DFT results

Within r2SCAN+rVV10, β-Hg2MoO4 is found to have an effective mass of holes in the a direction of 0.57 m0, a hole effective mass along the b axis of 0.96 m0 and a hole effective mass perpendicular to the ab plane of 3.1 m0.
When GaS2Tl (C2/c) is measured, the density is 5.72 g/cm³ (single crystal, 293 K). Within r2SCAN+rVV10, monoclinic GaS2Tl is found to have a formation energy relative to the convex hull of 0.0 meV/atom, an atomization energy per atom of 3.65 eV atom⁻¹, a crystal density of 5.71 g/cm³ and a formation enthalpy with spin-orbit coupling of -0.729 eV atom⁻¹.
BaYAu2Sb2 in P-3m1 was studied in r2SCAN+rVV10, where its unscreened plasma energy of the conduction electrons equals 2.41 eV, its lowest of the three principal unscreened plasma energies equals 1.02 eV, its first (lowest) plasmon energy equals 11.67 eV, its solar absorptance of an opaque sample equals 55 %, its T_vis of a 10 nm film equals 24 % and its bandwidth of hyperbolic dispersion equals 0.00 eV.
Within r2SCAN+U shifted to the HSE06 gap, CaMn2ZrO6 in R3 is found to have a n(0) of 2.59, an optical dielectric constant of 6.72, a refractive index at 589 nm of 2.99, a Δn(λ → ∞) of 0.084, a birefringence Δn at 589 nm of 0.944 and a direct-transition absorption onset at α = 1 × 10⁴ cm⁻¹ of 1.79 eV.